Compound	Space group	Functional	Computed minimum vertical band gap [eV]
Cs3Rb2CuBiSb	R3m, No. 160	r2SCAN	1.406